Simulation summary

r²SCAN+rVV10 predicts that the Ba-Cd-Bi compound Ba2Cd3Bi4 (Cmce, #64) has a nearest neighbours (Cd–Bi) of 2.95 Å and a nearest neighbours (Ba–Bi) of 3.63 Å. DFT-r2SCAN gives the La-Pt-Al compound LaPt2Al3 (C2/m, #12) a states at Fermi level with spin-orbit coupling of 0.43 per eV per atom and a cohesive energy with spin-orbit coupling of 5.25 eV/atom.